Calculated properties

Compound & Case & Functional & Remark & Result \\
\hline
ordinary Si–O bond near the interface between the SiO$_2$ film and the GaN(1$\bar{1}$00) surface & 1.3 Å into the amorphous SiO2 from interface 1, total charge 0, reaction: Si-O + H2O → Si-OH + H-O & r2SCAN & one path at one site in one model; the bonds that change differ from those named; may include a change elsewhere in the stack; only H's modes are counted, with one too many at the saddle; not checked against measurements & change in forward barrier height due to zero-point energy, for hydrogen -0.084 eV; zero-point energy of the transition state minus that of the reactant state, with deuterium -0.060 eV; ZPE(transition state) − ZPE(final state) for hydrogen -0.060 eV; ZPE correction to the reverse activation energy (D) -0.043 eV; ΔE$_{ZPE}$ (reaction, H) -0.024 eV; ΔE$_{ZPE}$ (reaction, D) -0.017 eV \\
an O dangling bond (backed by one Si) near the interface of SiO2 on Si(111) (model 2) & 0.7 Å into the amorphous SiO2 from interface 2, total charge 0, reaction: O-H → bare O + H in a nearby bond & r2SCAN & one path at one site in one model; only H's modes are counted; not checked against measurements & change in forward barrier height due to zero-point energy, for hydrogen -0.170 eV; zero-point energy of the transition state minus that of the reactant state, with deuterium -0.120 eV; ZPE(transition state) − ZPE(final state) for hydrogen -0.052 eV; ZPE correction to the reverse activation energy (D) -0.036 eV; ΔE$_{ZPE}$ (reaction, H) -0.119 eV; ΔE$_{ZPE}$ (reaction, D) -0.084 eV \\
SiO2 on Si0.5Ge0.5(001) strained to Si & Si dangling bond (backed by two Si and one Ge, a centre of the Pb family) near the interface, 0.9 Å into the Si0.5Ge0.5 from interface 1, total charge 0, reaction: Si-H + HF → Si-F + H2 & r2SCAN & one path at one site in one model; the products have a lower arrangement; only H's modes are counted; not checked against measurements & change in forward barrier height due to zero-point energy, for hydrogen -0.128 eV; zero-point energy of the transition state minus that of the reactant state, with deuterium -0.090 eV; ZPE(transition state) − ZPE(final state) for hydrogen -0.009 eV; ZPE correction to the reverse activation energy (D) -0.007 eV; ΔE$_{ZPE}$ (reaction, H) -0.118 eV; ΔE$_{ZPE}$ (reaction, D) -0.084 eV \\
a regular O atom near the interface of HfO2 on Si(001) & 1.2 Å into the amorphous HfO2 from interface 2, the lower (001) face of Si against HfO2, total charge +1, reaction: H in a bond of the channel → H on the interface's O & r2SCAN & one path at one site in one model; the reactants have a lower arrangement; only H's modes are counted; not checked against measurements & change in forward barrier height due to zero-point energy, for hydrogen -0.084 eV; zero-point energy of the transition state minus that of the reactant state, with deuterium -0.059 eV; ZPE(transition state) − ZPE(final state) for hydrogen -0.187 eV; ZPE correction to the reverse activation energy (D) -0.132 eV; ΔE$_{ZPE}$ (reaction, H) 0.103 eV; ΔE$_{ZPE}$ (reaction, D) 0.073 eV \\
the reaction Ru(C2H5)Cp(CO)2* + O* → Ru(C2H5)Cp(CO)* + CO2* on Ru(0001) precovered with 7.5 O per nm² & 1.59 nm² cell & rev-vdW-DF2 & the barrier may be far too high, as the path may not begin at the reactant's lowest pose; the barrier may be too low, as DFT didn't follow the whole path & ZPE(TS) − ZPE(reactant state) -0.04 eV \\
V_O near the a-La$_2$O$_3$/a-SiO$_2$ interface & 5.9 Å into the amorphous SiO2 from interface 1, total charge 0, reaction: Si-Si + H2O → Si-OH + H-Si & r2SCAN & one path at one site in one model; only H's modes are counted; not checked against measurements & change in forward barrier height due to zero-point energy, for hydrogen -0.151 eV; zero-point energy of the transition state minus that of the reactant state, with deuterium -0.107 eV; ZPE(transition state) − ZPE(final state) for hydrogen -0.090 eV; ZPE correction to the reverse activation energy (D) -0.064 eV; ΔE$_{ZPE}$ (reaction, H) -0.061 eV; ΔE$_{ZPE}$ (reaction, D) -0.043 eV \\
V_O near the a-Al$_2$O$_3$/a-SiO$_2$ interface & 2.1 Å into the amorphous Al2O3 from interface 1, total charge +2, reaction: H in the O vacancy + H on a nearby anion → the vacancy + H2 & r2SCAN & one path at one site in one model; an end point may not be fully relaxed; may include a change elsewhere in the stack; the reactants have a lower arrangement; only H's modes are counted; not checked against measurements & change in forward barrier height due to zero-point energy, for hydrogen -0.155 eV; zero-point energy of the transition state minus that of the reactant state, with deuterium -0.109 eV; ZPE(transition state) − ZPE(final state) for hydrogen -0.026 eV; ZPE correction to the reverse activation energy (D) -0.018 eV; ΔE$_{ZPE}$ (reaction, H) -0.129 eV; ΔE$_{ZPE}$ (reaction, D) -0.091 eV \\
a Ge dangling bond (backed by two Ge and one O) near the interface of HfO2 on Ge(001) & 0.4 Å into the Ge from interface 2, the lower (001) face of Ge against HfO2, total charge 0, reaction: Ge-H → bare Ge + H on a nearby anion & r2SCAN & one path at one site in one model; only H's modes are counted; not checked against measurements & change in forward barrier height due to zero-point energy, for hydrogen -0.088 eV; zero-point energy of the transition state minus that of the reactant state, with deuterium -0.062 eV; ZPE(transition state) − ZPE(final state) for hydrogen -0.172 eV; ZPE correction to the reverse activation energy (D) -0.121 eV; ΔE$_{ZPE}$ (reaction, H) 0.084 eV; ΔE$_{ZPE}$ (reaction, D) 0.059 eV \\
an In dangling bond (backed by two P and one O) near the interface of Al2O3 on In-terminated InP(001) & 0.4 Å into the InP from interface 2, the lower cation-terminated (001) face of InP against Al2O3, total charge 0, reaction: In-H + H2O → In-OH + H2 & r2SCAN & one path at one site in one model; an end point may not be fully relaxed; the path dips below its start; only H's modes are counted; not checked against measurements & change in forward barrier height due to zero-point energy, for hydrogen -0.104 eV; zero-point energy of the transition state minus that of the reactant state, with deuterium -0.074 eV; ZPE(transition state) − ZPE(final state) for hydrogen 0.023 eV; ZPE correction to the reverse activation energy (D) 0.017 eV; ΔE$_{ZPE}$ (reaction, H) -0.128 eV; ΔE$_{ZPE}$ (reaction, D) -0.090 eV \\
ordinary Ge-O bond near the interface of GeO$_2$ with Ge(001) & 1.4 Å into the amorphous GeO2 from interface 1, total charge 0, reaction: among the atoms of Ge-O + H2O, a step that breaks Ge-O and O-H and forms Ge-O and O-H & r2SCAN & one path at one site in one model; a more direct path may be much lower; more than one step, with one saddle converged; only H's modes are counted; not checked against measurements & change in forward barrier height due to zero-point energy, for hydrogen -0.145 eV; zero-point energy of the transition state minus that of the reactant state, with deuterium -0.102 eV; ZPE(transition state) − ZPE(final state) for hydrogen -0.134 eV; ZPE correction to the reverse activation energy (D) -0.095 eV; ΔE$_{ZPE}$ (reaction, H) -0.011 eV; ΔE$_{ZPE}$ (reaction, D) -0.008 eV \\
•Ge≡Si3 dangling-bond center close to the SiO$_2$/relaxed Si$_{0.75}$Ge$_{0.25}$(001) interface & 0.5 Å into the Si0.75Ge0.25 from interface 2, total charge +1, reaction: Ge-H + H on an anion → bare Ge + H2 & r2SCAN & one path at one site in one model; may include a change elsewhere in the stack; only H's modes are counted; the same calculation in HSE06 missed its lab check & change in forward barrier height due to zero-point energy, for hydrogen -0.137 eV; zero-point energy of the transition state minus that of the reactant state, with deuterium -0.097 eV; ZPE(transition state) − ZPE(final state) for hydrogen -0.015 eV; ZPE correction to the reverse activation energy (D) -0.010 eV; ΔE$_{ZPE}$ (reaction, H) -0.122 eV; ΔE$_{ZPE}$ (reaction, D) -0.087 eV \\
oxygen vacancy near the Al$_2$O$_3$/GaN(0001) interface & 4.8 Å into the amorphous Al2O3 from interface 1, the Ga face, (0001), of GaN against Al2O3, total charge +2, reaction: H in the O vacancy + H on a nearby anion → the vacancy + H2 & r2SCAN & one path at one site in one model; only H's modes are counted, with one too many at the saddle; not checked against measurements & change in forward barrier height due to zero-point energy, for hydrogen -0.139 eV; zero-point energy of the transition state minus that of the reactant state, with deuterium -0.098 eV; ZPE(transition state) − ZPE(final state) for hydrogen -0.031 eV; ZPE correction to the reverse activation energy (D) -0.022 eV; ΔE$_{ZPE}$ (reaction, H) -0.108 eV; ΔE$_{ZPE}$ (reaction, D) -0.076 eV \\
O vacancy close to the o-HfO$_2$(100)/a-SiO$_2$ heterointerface & 5.0 Å into the amorphous SiO2 from interface 1, total charge +1, reaction: Si-H-Si → Si-Si + H on a nearby anion & r2SCAN & one path at one site in one model; may include a change elsewhere in the stack; the end differs between HSE06 and r2SCAN; only H's modes are counted; not checked against measurements & change in forward barrier height due to zero-point energy, for hydrogen -0.069 eV; zero-point energy of the transition state minus that of the reactant state, with deuterium -0.048 eV; ZPE(transition state) − ZPE(final state) for hydrogen -0.146 eV; ZPE correction to the reverse activation energy (D) -0.103 eV; ΔE$_{ZPE}$ (reaction, H) 0.077 eV; ΔE$_{ZPE}$ (reaction, D) 0.055 eV \\
an O vacancy near the interface of Al2O3 on 4H-SiC(0001) & 5.4 Å into the amorphous Al2O3 from interface 1, the Si face, (0001), of 4H-SiC against Al2O3, total charge +1, reaction: H in the O vacancy → the vacancy + H on a nearby anion & r2SCAN & one path at one site in one model; the products have a lower arrangement; only H's modes are counted; not checked against measurements & change in forward barrier height due to zero-point energy, for hydrogen -0.054 eV; zero-point energy of the transition state minus that of the reactant state, with deuterium -0.038 eV; ZPE(transition state) − ZPE(final state) for hydrogen -0.167 eV; ZPE correction to the reverse activation energy (D) -0.118 eV; ΔE$_{ZPE}$ (reaction, H) 0.113 eV; ΔE$_{ZPE}$ (reaction, D) 0.080 eV \\
dangling bond of As3≡Ga• type near the In$_{0.5}$Ga$_{0.5}$As(110)/Al$_2$O$_3$ interface & 0.8 Å into the In0.5Ga0.5As from interface 2, the lower (110) face of In0.5Ga0.5As against Al2O3, total charge 0, reaction: Ga• + H2O → Ga-OH + H & r2SCAN & one path at one site in one model; the released atom ends up bonded, not free; the reactants have a lower arrangement; the products have a lower arrangement; only H's modes are counted; not checked against measurements & change in forward barrier height due to zero-point energy, for hydrogen -0.207 eV; zero-point energy of the transition state minus that of the reactant state, with deuterium -0.146 eV; ZPE(transition state) − ZPE(final state) for hydrogen -0.087 eV; ZPE correction to the reverse activation energy (D) -0.061 eV; ΔE$_{ZPE}$ (reaction, H) -0.120 eV; ΔE$_{ZPE}$ (reaction, D) -0.085 eV \\
O vacancy near an interface of the Al-doped HfO$_2$/SiO$_2$ bilayer on Si(001) & 0.8 Å into the amorphous SiO2 from interface 2, the first interface of SiO2 with HfO2, total charge 0, reaction: Si-Si + H2O → Si-OH + H-Si & r2SCAN & one path at one site in one model; an end point may not be fully relaxed; only H's modes are counted, with one too many at the saddle; not checked against measurements & change in forward barrier height due to zero-point energy, for hydrogen -0.137 eV; zero-point energy of the transition state minus that of the reactant state, with deuterium -0.097 eV; ZPE(transition state) − ZPE(final state) for hydrogen -0.058 eV; ZPE correction to the reverse activation energy (D) -0.041 eV; ΔE$_{ZPE}$ (reaction, H) -0.078 eV; ΔE$_{ZPE}$ (reaction, D) -0.056 eV \\